r²SCAN predicts that Be2Cd4SeTe5 [P3m1] has a formation enthalpy of -0.50 eV per atom. r²SCAN gives Mn₂FePt₉ [P3̄m1, No. 164] a bulk modulus B0 of 235 GPa. PBEsol gives ScRhTe [F-43m] a Hill shear modulus of 52.55 GPa, a VRH-averaged elastic modulus E of 138.3 GPa, a single-crystal elastic constant C11 of 191.1 GPa, a single-crystal elastic constant C12 of 91.88 GPa and a single-crystal elastic constant C44 of 54.62 GPa. PBEsol predicts that RbKS [P42/mmc] has an atomic volume of 35.5 Å3/atom. GAM gives V2Sn [I4/mmm] (+1% biaxial strain in the (100) plane) a theoretical band gap Eg of 0.00 eV. LDA predicts that LaAuSn [P63mc] (-1% biaxial strain in the (0001) plane) has a theoretical band gap Eg of 0.00 eV. AM05 gives WTaRuNi [Pmmm] an electronic DOS in a window of about ±0.2 eV centered on the Fermi energy of 0.696 states/eV per atom, a mean magnitude of the group velocity on the Fermi surface of 5.026 10⁵ m/s, an isotropically averaged Drude plasma energy of 6.532 eV and a ρ0λ averaged over transport directions of 7.145 10⁻¹⁶ Ω m². PBEsol gives ZrS2 [I4/m] an atomic volume of 26.3 Å3/atom. LDA predicts that AgSb₃O₆ [P2/m, No. 10] has a theoretical band gap Eg of 0.28 eV. vdW-DF3-opt2 gives Ti₂RhAl₈ [P4/mmm, No. 123] an atomic volume of 15.9 Å3/atom. HSE06 predicts that NaMg2InSeS3 [Cm] has a maximum zone-centre phonon frequency ω_max of the modelled cell of 327.5 1/cm and an energy of mixing ΔE_mix (reference states: NaMg₂InSe₄ and NaMg₂InS₄, both in space group I4̄2m) of 2.426 meV per atom. SevenNet-0 (machine-learned potential) predicts that MgHg₄Se₂Te₃ [I4̄m2, No. 119] (remark: without LO-TO splitting) has an ω_max(Γ) of 237 1/cm. HISS predicts that Zr₂Mo₃Ir [R3̄m, No. 166] (under +1.5% shear between [112̄0] and [11̄00]) has a theoretical band gap Eg of 0.00 eV. HSE06 predicts that cadmium carbodiimide [I4̄2d, No. 122] (-0.75% equibiaxial strain in (100)) has a theoretical band gap Eg of 3.81 eV. MACE-MPA-0 (machine-learned potential) gives CdSnSiO₅ [C2/c, No. 15] (8 GPa) a frequency of the lowest Γ-point optical mode (negative values denote imaginary frequencies) of 18.31 1/cm. PBEsol gives Fe₇CoN₂ [I4/mmm, No. 139] a DOS spin polarization near EF of -18.27 %, a Hill shear modulus of 96.29 GPa, a VRH-averaged elastic modulus E of 251.7 GPa, a single-crystal elastic constant C11 of 329.9 GPa, a single-crystal elastic constant C12 of 172.7 GPa and a single-crystal elastic constant C13 of 142.4 GPa. PBEsol gives Cd₂Zn₂Se₃Te [Pm, No. 6] a vt (polycrystal) of 1.847 km/s and a Debye temperature from elastic wave velocities of 207.0 K. PBEsol predicts that HfTi₂Au₂NiAl₃ [Amm2, No. 38] (remark: without LO-TO splitting) has an ω_max(Γ) of 370 1/cm. PBEsol predicts that YHfZr₂N [P4/mmm, No. 123] has an electronic DOS in a window of about ±0.2 eV centered on the Fermi energy of 0.971 states/eV per atom, a Hill shear modulus of 61.35 GPa, a VRH-averaged elastic modulus E of 157.9 GPa, a single-crystal elastic constant C11 of 175.2 GPa, a single-crystal elastic constant C12 of 91.55 GPa and a single-crystal elastic constant C13 of 94.42 GPa. PET-OMat-S (machine-learned potential) gives RbK₃Na₂As₂ [P3m1, No. 156] (ε = -3% along [112̄0], all other strain components zero) a frequency of the lowest Γ-point optical mode (negative values denote imaginary frequencies) of 47.79 1/cm. SevenNet-l3i5 (machine-learned potential) predicts that TaRuNiZn [F4̄3m, No. 216] has a formation enthalpy of -0.30 eV per atom. r²SCAN predicts that PtCoO₂ delafossite (+1.2% equibiaxial strain in (0001)) (remark: doubtful: the average over energy may be far from the value at the Fermi level itself, and can even change the other way) has an electronic DOS in a window of about ±0.2 eV centered on the Fermi energy of 0.103 states/eV per atom. r²SCAN gives Hf₂MoSiC₄ [P3m1, No. 156] (uniaxial [11̄00] strain of +1.5%) an average Poisson strain of -0.420 %. HSE06 predicts that Fe₂Co₃Ni [P4mm, No. 99] has a formation enthalpy of -0.13 eV per atom.